Simulation summary

We ran PBEsol on ZnGeO<sub>3</sub> ilmenite and found that its formation energy is -1.65 eV per atom.